Crystal, Case, Theory, Remark, Quadrupole coupling C_Q of ⁶⁷Zn [MHz], Field-gradient asymmetry η
amorphous In-Zn-O with In:Zn = 1:5, "Zn atom (neighbours O at 1.94, 1.97 and 2.01 Å; H at 1.63 Å; nearest metal Zn at 2.86 Å; 1.63 Å from the defect) at an O vacancy holding two H (charge 0; as two H on metals; the missing O was bonded to 2 In and 2 Zn; nearest metals Zn at 2.1 Å, Zn at 2.1 Å, In at 2.2 Å, In at 2.8 Å and Zn at 3.2 Å)", LAK on r²SCAN geometries, "such values missed their lab check; a learned potential made the glass; the sign means little, as η is near 1", -9.4, 0.94
amorphous Ga-Zn oxide (Ga:Zn = 1:5), "Zn atom (bonded to 3 O; to 4 O without the defect; 3.70 Å from the defect) at interstitial H (charge -1; as a hydroxyl; nearest metals Zn at 2.5 Å, Zn at 2.5 Å, Zn at 2.8 Å, Zn at 2.9 Å and Ga at 3.0 Å)", DFT (r2SCAN), "such values missed their lab check; a learned potential made the glass; metals trap two of the electrons, and in HSE06 such forms are almost never as stable as charge +1; includes a lasting rearrangement of the glass; the sign means little, as η is near 1", 19.0, 0.93